{"formula": "Ge7Si", "sg": "C2/m", "case": "under biaxial strain of -0.5% in the (001) plane", "xc": "PBEsol", "E(ε) − E(0) [meV/atom]": 0.609, "avg. in-plane stress (+ = tension) [GPa]": -0.835}